Relaxed structures from a DFT study of an N vacancy near the interface of Si3N4 on GaN(1-100)

They can include metastable forms and reference structures, such as a clean host or a free molecule. Learned potentials proposed many of the starting structures, and made any amorphous part.

A periodic cell (Ga160H36N299Si100, net moment 1 μB), relaxed in HSE06:
595
Lattice="12.7344 10.3688 0 -12.7344 10.3688 0 -0.7444 -0.0573 24.4299" pbc="T T T"
H -5.025 9.901 0.001
Ga -4.951 12.956 0.449
Ga 7.799 12.96 0.446
Ga -1.778 2.434 0.519
Ga -8.041 12.763 0.504
Ga -1.794 12.808 0.526
Ga 4.695 12.799 0.459
N 4.572 14.841 0.529
N -11.303 9.608 0.615
N 1.439 9.616 0.623
Ga 1.487 2.51 0.661
N 4.587 4.442 0.672
N -1.868 4.451 0.726
N -5.021 4.605 0.689
N 1.35 4.564 0.656
N -1.88 9.686 0.693
N 10.846 9.688 0.68
Ga 1.47 12.902 0.666
N -1.92 14.825 0.739
N 1.29 14.948 0.7
N -5.082 14.974 0.658
Ga -8.172 7.741 0.934
Ga -1.878 7.72 0.919
Ga 1.307 7.685 0.887
Ga 4.569 7.72 0.889
Ga 7.712 7.701 0.942
N -7.995 9.68 0.871
N 4.752 9.675 0.851
Ga -1.902 18.09 0.921
Ga 1.279 18.053 0.908
Ga -5.004 7.704 0.963
N -4.957 9.642 0.984
N 7.777 9.643 0.972
N -0.176 1.916 1.55
Ga -0.186 10.336 1.521
Ga 12.543 10.33 1.515
N -3.394 12.316 1.542
N 9.352 12.316 1.535
Ga 2.962 5.127 1.621
Ga -9.701 10.323 1.648
Ga 3.046 10.336 1.639
N -9.638 12.28 1.62
N -6.464 12.342 1.604
N -0.188 12.291 1.556
N 3.105 12.299 1.599
N 6.266 12.354 1.576
Ga 2.956 15.503 1.574
Ga -3.425 5.13 1.719
Ga -0.25 5.133 1.656
Ga 6.125 5.124 1.728
N 2.936 7.082 1.748
Ga -3.373 10.376 1.735
Ga 9.36 10.376 1.729
Ga -3.478 15.499 1.711
Ga -0.303 15.511 1.687
Ga 6.124 15.493 1.681
N -6.618 7.058 1.837
N -0.287 7.092 1.819
N 6.107 7.061 1.832
Ga -6.503 10.408 1.806
Ga 6.234 10.414 1.793
N -0.323 17.471 1.842
N 2.916 17.453 1.75
N -3.429 7.069 1.869
N -3.458 17.438 1.865
Ga -0.203 2.537 3.43
N -0.2 9.713 3.418
Ga -3.392 12.922 3.442
Ga -0.21 12.909 3.434
Ga 3.028 12.927 3.446
Ga 9.348 12.921 3.437
N 2.974 14.881 3.438
N -0.204 20.084 3.418
Ga 3.027 2.55 3.462
N -3.414 4.493 3.532
N -0.224 4.492 3.489
N 2.973 4.506 3.47
N -9.754 9.691 3.482
N 2.986 9.698 3.473
N 9.361 9.711 3.546
Ga -6.543 12.934 3.472
Ga 6.19 12.936 3.453
N -6.59 14.873 3.544
N -3.433 14.864 3.531
N -0.244 14.861 3.507
N 6.138 14.875 3.505
Ga -6.596 7.743 3.621
Ga -3.41 7.745 3.639
Ga 2.953 7.734 3.564
Ga 9.311 7.746 3.636
Ga -0.239 7.751 3.598
Ga 6.133 7.75 3.615
N -6.561 9.705 3.597
N -3.372 9.71 3.552
N 6.174 9.713 3.587
Ga -0.256 18.124 3.615
Ga 2.941 18.097 3.571
N -1.789 1.925 4.386
N 1.401 1.926 4.375
Ga -1.809 5.137 4.444
Ga 1.374 5.138 4.413
Ga 4.545 5.151 4.446
Ga -11.356 10.341 4.383
Ga -8.177 10.342 4.447
Ga -1.765 10.342 4.42
Ga 1.383 10.345 4.378
Ga 4.56 10.348 4.442
Ga 10.967 10.343 4.42
N -8.136 12.294 4.42
N -4.962 12.295 4.421
N -1.794 12.293 4.391
N 1.404 12.299 4.367
N 4.599 12.299 4.409
N 7.771 12.299 4.407
Ga 1.371 15.505 4.4
Ga 4.543 15.518 4.426
Ga -5.004 5.148 4.452
N -8.205 7.103 4.493
N -5.009 7.099 4.523
N -1.815 7.094 4.519
N 1.364 7.097 4.475
N 4.532 7.105 4.496
N 7.716 7.104 4.527
Ga -4.962 10.348 4.475
Ga 7.771 10.351 4.47
Ga -5.005 15.521 4.476
Ga -1.827 15.507 4.452
N -1.833 17.464 4.527
N 1.353 17.464 4.479
Ga 1.389 2.555 6.239
N -11.358 9.698 6.23
N 1.379 9.701 6.226
Ga 1.389 12.925 6.234
Ga -1.794 2.551 6.253
N -5.005 4.512 6.284
N -1.815 4.502 6.283
N 1.382 4.509 6.26
N 4.556 4.519 6.284
Ga -8.191 7.748 6.318
Ga -5.007 7.744 6.338
Ga -1.819 7.735 6.333
Ga 1.369 7.74 6.298
Ga 7.725 7.747 6.342
Ga 4.546 7.751 6.32
N -8.187 9.704 6.274
N -4.976 9.699 6.288
N -1.778 9.695 6.26
N 4.549 9.708 6.27
N 7.757 9.703 6.284
N 10.954 9.696 6.26
Ga -8.157 12.936 6.27
Ga -4.978 12.932 6.276
Ga -1.797 12.92 6.257
Ga 4.577 12.937 6.26
Ga 7.755 12.933 6.265
N -5.003 14.88 6.303
N -1.822 14.871 6.29
N 1.382 14.878 6.251
N 4.556 14.888 6.268
Ga -1.827 18.104 6.34
Ga 1.364 18.106 6.302
N -0.196 1.915 7.187
Ga -3.415 5.138 7.217
Ga -0.213 5.133 7.195
Ga 2.967 5.153 7.209
N -6.603 7.111 7.241
N -3.419 7.092 7.239
N -0.219 7.09 7.215
N 2.954 7.107 7.221
N 6.131 7.113 7.247
Ga -9.783 10.343 7.178
Ga -3.374 10.334 7.174
Ga -0.191 10.33 7.187
Ga 2.954 10.346 7.176
Ga 9.358 10.335 7.173
Ga -6.581 10.351 7.168
Ga 6.153 10.353 7.166
N -9.759 12.3 7.188
N -6.572 12.307 7.214
N -3.382 12.289 7.199
N -0.194 12.285 7.187
N 2.977 12.302 7.183
N 6.162 12.309 7.206
N 9.351 12.29 7.19
Ga -6.591 15.526 7.23
Ga -3.416 15.508 7.232
Ga -0.215 15.5 7.193
Ga 2.967 15.52 7.201
Ga 6.143 15.525 7.217
N -3.424 17.462 7.247
N -0.224 17.457 7.219
N 2.952 17.474 7.221
Ga -0.193 20.698 7.189
Ga -0.191 2.532 9.049
Ga -3.387 2.55 9.046
N -0.21 4.485 9.031
Ga -0.241 7.723 9.04
Ga -9.783 7.752 9.045
Ga 2.954 7.754 9.046
N -9.775 9.709 9.011
N -6.582 9.723 8.978
N -3.387 9.678 8.984
N -0.181 9.681 9.024
N 2.961 9.711 9.009
N 6.153 9.724 8.977
N 9.345 9.679 8.984
Ga -9.752 12.95 9.036
Ga -0.191 12.901 9.05
Ga 2.982 12.95 9.033
N -0.211 14.854 9.031
N 2.983 14.9 9.049
Ga -0.244 18.09 9.044
N -0.183 20.047 9.025
N -3.439 4.499 9.057
N 2.985 4.531 9.055
Ga -3.446 7.723 9.072
Ga -6.602 7.766 9.073
Ga 6.134 7.767 9.078
Ga -3.386 12.919 9.054
Ga -6.569 12.959 9.07
Ga 6.164 12.959 9.064
N -6.588 14.903 9.068
N -3.44 14.867 9.07
N 6.146 14.903 9.056
Ga -3.449 18.092 9.08
Ga -1.824 5.094 9.945
N -1.842 7.047 9.936
N 1.352 7.092 9.944
Ga -4.976 10.349 9.874
Ga -1.798 10.288 9.912
Ga 7.757 10.349 9.874
Ga 10.935 10.286 9.911
Ga -8.168 10.399 9.871
Ga 4.567 10.4 9.871
N -1.844 17.415 9.944
N 1.35 17.46 9.948
N -1.787 1.874 9.967
N 1.419 1.907 9.992
Ga 1.378 5.131 9.962
Ga -5.024 5.154 10.038
Ga 4.577 5.174 10.02
N -8.201 7.127 9.981
N -5.039 7.106 10.034
N 4.535 7.128 9.985
N 7.694 7.105 10.043
Ga -11.338 10.32 9.992
Ga 1.398 10.322 9.991
N -1.785 12.243 9.974
N -4.971 12.313 10
N 1.419 12.277 9.992
N 7.763 12.313 9.994
N -8.18 12.359 10.009
N 4.555 12.36 10.007
Ga -1.823 15.461 9.954
Ga 1.377 15.499 9.961
Ga 4.576 15.543 10.011
Ga -5.025 15.522 10.051
N -4.975 9.685 11.64
N 7.757 9.683 11.641
N -8.122 9.779 11.642
N 4.614 9.78 11.643
N -1.838 4.401 11.748
Ga 1.295 7.736 11.749
N -1.791 9.587 11.693
N 10.944 9.584 11.692
Ga -1.764 2.458 11.824
Ga 1.458 2.524 11.836
N 1.405 4.468 11.784
Ga -1.905 7.645 11.759
Ga -8.252 7.823 11.783
Ga 4.485 7.823 11.787
Ga -1.764 12.825 11.833
Ga 1.457 12.892 11.838
N -1.838 14.767 11.758
N 1.402 14.837 11.785
Ga -1.908 18.01 11.769
Ga 1.292 18.102 11.754
N -5.079 4.549 11.901
N 4.608 4.618 11.888
Ga -5.085 7.763 11.892
Ga 7.649 7.76 11.902
N -11.304 9.692 11.855
N 1.432 9.693 11.853
Ga -8.169 13.04 11.874
Ga -4.937 12.963 11.864
Ga 4.565 13.04 11.873
Ga 7.796 12.965 11.856
N -5.08 14.916 11.915
N 4.608 14.987 11.879
Ga -6.51 10.414 12.543
Ga 6.224 10.414 12.547
N -0.304 6.962 12.625
Ga -3.378 10.146 12.629
Ga 9.357 10.145 12.624
N -6.562 12.335 12.648
N 6.172 12.335 12.646
N -0.306 17.328 12.636
N -0.1 1.852 12.746
Ga -0.239 4.963 12.701
N 2.852 7.101 12.701
Ga -12.966 10.246 12.748
Ga -0.23 10.247 12.75
Ga -0.239 15.329 12.711
N 2.851 17.471 12.704
Ga -3.406 4.962 12.784
Ga 2.941 5.166 12.766
N -3.469 6.946 12.763
Ga -9.599 10.334 12.765
Ga 3.136 10.335 12.766
N -3.356 12.107 12.799
N 9.379 12.106 12.786
N -0.098 12.222 12.755
Ga -3.406 15.325 12.797
Ga 2.942 15.537 12.759
N -3.472 17.308 12.777
N -6.736 7.373 12.931
N 5.997 7.37 12.942
Ga -6.617 5.304 13.041
N -9.699 12.3 12.981
N 3.031 12.3 12.982
Ga 6.114 5.301 13.056
H 6.166 12.514 13.65
H -6.572 12.508 13.653
N -8.896 9.165 14.136
N 3.843 9.164 14.136
H -0.772 9.883 14.141
H -0.765 20.25 14.142
Si -10.068 7.981 14.23
Si 2.668 7.982 14.223
N -3.78 9.202 14.215
N 8.961 9.197 14.209
N -0.32 4.047 14.342
Si -0.302 7.424 14.29
Si -0.305 17.784 14.303
Si -0.11 2.387 14.45
N -3.443 3.886 14.366
N 3.163 4.352 14.421
Si -3.463 7.546 14.441
Si -7.283 8.557 14.35
Si 5.454 8.552 14.359
N -6.367 9.973 14.37
N 6.371 9.967 14.373
N -3.449 14.253 14.382
N -0.327 14.415 14.353
N 3.169 14.723 14.412
Si -3.157 2.197 14.505
Si -3.16 12.564 14.521
Si -0.112 12.757 14.46
Si -3.468 17.909 14.455
N 1.055 8.452 14.602
N 1.051 18.811 14.615
Si -9.823 13.037 14.651
Si 2.905 13.042 14.651
N -1.857 7.513 14.952
N -6.734 15.377 15.011
N 6.015 15.376 14.991
N -1.861 17.87 14.967
N -1.572 1.782 15.114
N -1.572 12.148 15.126
Si -4.866 10.048 15.195
Si 7.877 10.042 15.187
N 1.396 2.141 15.38
N 0.281 6.294 15.413
N 1.393 12.532 15.397
N 0.281 16.652 15.425
H -1.567 0.863 15.537
Si 4.458 4.436 15.546
N -4.32 6.329 15.486
Si 4.473 14.802 15.525
N -4.332 16.692 15.512
H -1.567 11.23 15.551
N -4.158 11.604 15.641
N 8.581 11.601 15.621
N 2.868 7.155 15.686
N -7.166 7.583 15.749
N 2.871 17.523 15.695
Si -3.567 4.689 15.849
Si -0.378 4.833 15.837
N 5.567 7.585 15.768
N -8.469 13.039 15.822
N 4.261 13.037 15.81
H -1.797 7.29 15.937
Si -3.574 15.053 15.867
Si -0.378 15.193 15.855
Si -5.981 6.319 16.032
H -1.801 17.641 15.951
Si 6.737 6.306 16.059
Si 1.265 7.455 16.086
Si 1.267 17.812 16.096
H -5.427 13.888 16.448
N -1.972 4.868 16.505
N 7.695 9.046 16.548
H 7.315 13.898 16.463
N -1.973 15.221 16.52
N -5.062 9.065 16.561
Si -8.541 7.123 16.693
Si 4.18 7.131 16.697
H -6.036 8.813 16.688
H 6.721 8.791 16.677
N -4.488 3.563 16.875
N -10.532 10.458 16.896
N 2.204 10.5 16.897
N -4.509 13.933 16.889
N 4.236 5.392 17.005
N 4.264 15.75 16.987
Si 1.593 1.733 17.113
H 1.565 4.855 17.097
Si 1.602 12.147 17.143
H 1.562 15.241 17.121
N 0.622 4.5 17.212
N 0.626 14.871 17.239
Si -4.104 12.262 17.313
Si 8.64 12.254 17.286
Si -8.336 12.622 17.489
Si 4.407 12.632 17.475
N 0.771 8.043 17.553
H -2.86 9.81 17.611
H 9.893 9.783 17.616
N 0.775 18.378 17.572
Si 1.014 9.739 17.848
N -6.134 6.28 17.894
N 6.556 6.269 17.938
Si -11.715 9.706 17.863
N -0.713 9.958 17.949
N -0.709 20.305 17.944
Si -4.236 9.494 17.97
Si 8.512 9.474 17.96
N -7.976 10.981 18.031
N 4.76 10.993 18.029
Si -1.886 5.346 18.119
N -8.888 8.105 18.081
N 3.808 8.125 18.069
Si -9.319 9.844 18.098
Si 3.407 9.87 18.093
N -9.924 12.865 18.115
N 2.832 12.91 18.144
Si -1.886 15.708 18.13
N 0.21 1.987 18.23
N 5.618 13.674 18.233
Si 5.373 15.473 18.25
N -2.652 2.107 18.274
Si 5.305 5.112 18.308
N -1.837 7.04 18.313
N 7.718 11.048 18.291
N -5.028 11.062 18.329
N 0.225 12.375 18.28
N -2.653 12.49 18.294
N -7.202 13.692 18.315
N -1.854 17.403 18.308
Si -0.665 8.223 18.471
Si -0.674 18.574 18.47
Si -1.247 1.044 18.696
Si 0.344 3.686 18.689
Si -1.249 11.427 18.717
Si 0.359 14.076 18.735
H 2.22 6.274 18.897
H 2.343 16.561 18.854
N -3.411 5.137 18.973
N -4.289 8.09 18.969
N 8.44 8.083 18.98
Si 6.19 10.663 19.013
N -3.412 15.496 18.976
Si -6.564 10.69 19.055
N -1.177 4.208 19.216
N -10.658 9.826 19.237
N 2.067 9.867 19.23
N -1.169 14.595 19.249
Si -5.895 7.536 19.281
Si 6.836 7.526 19.277
Si -2.781 3.516 19.4
Si -3.214 6.848 19.387
Si 3.356 7.05 19.402
N -6.703 9.042 19.43
N 6.018 9.025 19.372
Si -2.781 13.892 19.43
Si -3.223 17.202 19.394
Si 3.423 17.373 19.41
N 4.65 5.89 19.75
N 4.771 16.233 19.712
Si 2.686 2.838 19.82
N 1.525 4.122 19.883
H -5.212 4.362 19.891
Si 5.803 13.153 19.9
Si 2.757 13.271 19.865
N 1.563 14.55 19.924
H -5.238 14.708 19.898
Si -7.024 13.215 20.001
N -0.145 8.378 20.079
H 5.324 8.951 20.109
N -0.162 18.735 20.077
H -7.394 8.958 20.17
N -1.685 10.831 20.373
N 11.083 10.861 20.37
Si -11.264 8.905 20.518
Si 1.477 8.956 20.517
N -6.831 11.582 20.535
N 6.014 11.556 20.503
N 4.32 13.649 20.494
N -8.555 13.684 20.564
N -5.737 14.145 20.582
N 6.978 14.208 20.58
N -9.92 7.821 20.815
N 2.844 7.895 20.824
N -3.261 2.834 20.933
H -0.608 3.325 20.923
N -10.683 12.1 20.93
N -2.761 6.897 21.002
N -5.862 7.244 21.006
N 6.842 7.23 20.995
N 2.14 12.196 21.025
N -3.254 13.21 20.962
H -0.661 13.732 20.97
N -2.767 17.253 21.006
Si 4.779 15.176 21.112
Si 4.325 4.897 21.171
H -2.033 6.207 21.197
Si -0.865 9.51 21.172
H -10.062 11.369 21.237
H -2.057 16.548 21.215
Si -0.862 19.881 21.166
H -5.8 6.281 21.292
H 6.548 6.31 21.281
Si 1.967 5.001 21.373
H 2.845 11.611 21.452
N -0.62 12.9 21.546
Si 1.749 15.355 21.477
Si -2.081 1.73 21.569
N -0.608 2.578 21.612
Si -2.099 12.081 21.569
N -12.042 9.746 21.822
N 0.693 9.77 21.827
Si -4.691 3.236 21.872
Si -4.712 13.594 21.87
N 3.353 15.577 21.888
Si 1.009 2.323 22.135
Si 0.964 12.7 22.155
N 1.322 6.344 22.319
Si -6.869 11.389 22.316
Si 5.893 11.394 22.29
H -1.094 3.938 22.435
Si -2.958 7.828 22.385
Si -5.798 8.275 22.448
Si 6.919 8.269 22.43
N 1.163 16.761 22.371
Si -2.973 18.192 22.378
Si 2.62 7.531 22.512
N -1.759 9.056 22.532
H -1.183 14.284 22.474
Si 2.623 17.819 22.508
N -1.78 19.428 22.512
N 1.411 3.923 22.592
N 8.495 9.027 22.637
N -7.32 15.254 22.611
N -4.219 9.034 22.652
N -6.993 9.594 22.687
N 5.74 9.608 22.671
N 1.203 14.297 22.67
N 5.596 15.228 22.676
N -4.249 4.601 22.85
N -1.19 4.877 22.857
N -5.625 12.472 22.913
N 7.128 12.479 22.9
N -4.333 14.975 22.852
N -1.302 15.223 22.866
N -10.039 9.181 23.112
N 2.697 9.202 23.131
N -2.586 11.686 23.204
N 10.149 11.689 23.194
N -8.306 11.624 23.343
N 4.434 11.644 23.302
Si 0.455 5.162 23.367
Si -2.897 10.019 23.389
Si 9.824 10.02 23.374
Si -11.508 10.078 23.384
Si 1.213 10.094 23.398
Si 0.315 15.571 23.431
Si 4.089 15.665 23.433
Si 3.964 5.164 23.532
Si -5.712 5.333 23.513
Si 4.202 9.947 23.541
Si -5.831 15.697 23.459
N 1.052 1.393 23.552
Si -2.721 5.157 23.556
N 3.694 6.841 23.63
N -5.826 7.028 23.645
N 6.833 7.026 23.624
Si -8.546 9.921 23.55
N 1.028 11.767 23.566
Si -2.82 15.526 23.567
N -2.829 6.815 23.722
N -8.98 6.927 23.68
N -2.87 17.19 23.726
H 0.126 6.846 24.013
H -0.01 17.183 24.084
H 6.971 9.848 24.419
